We ran DFT (r2SCAN) on Ni4AuIn3 (space group P4/mmm) and found that its volume is 14.7 Å³/atom.